Simulation summary

Task: estimate the HSE06 result for CdTlN3O6 (space group R3).
Answer: calculated Eg^dir 3.890 eV

Q: What does WC give for monoclinic Ca₃MoO₆ (space group C2/m)?
A: The calculated Eg^dir is 2.430 eV.

Q: What does PBEsol give for tetragonal HfZrGe₂O₈ (space group I4̄m2)?
A: The calculated Eg^dir is 4.234 eV.

Task: estimate the GFN1-xTB (tight binding) result for tetragonal Ge₅Si (space group I4̄m2) (-0.8% (001) biaxial strain).
Answer: calculated Eg^dir 0.276 eV

Q: What does RS-DDH give for tetragonal NaLi₂SeCl (space group I4mm)?
A: The calculated Eg^dir is 4.841 eV.

Task: estimate the HSE06 result for tetragonal Si₄C₃Ge (space group I4̄2m) (pressure: 2.5 GPa).
Answer: calculated Eg^dir 0.784 eV

Q: What does WC give for ilmenite-type SnTiO3 (space group R-3)?
A: The calculated Eg^dir is 1.576 eV.

Task: estimate the rev-vdW-DF2 result for rhombohedral Be₃Zn₂SeTe₄ (space group R3m) (uniaxial ε_[112̄0] = -2.25%, ε⊥ = 0).
Answer: calculated Eg^dir 1.104 eV